Q: What does DFT (PBEsol) give for a (100) slab of cobalt palladium germanide CoPdGe (space group P4/nmm) (8.9 Å thick)?
A: The density of states N(E) averaged over approximately EF ± 0.2 eV is 0.971 states/eV per atom, the electron spin polarization in an energy window around EF is -51.55 % and the largest on-site spin moment is 1.134 Bohr magnetons.

Q: What does DFT (PBE) give for a (100) slab of calcium beryllium germanide CaBe2Ge2 (space group P4/nmm) (12.1 Å thick)?
A: The work function φ is 3.9 eV.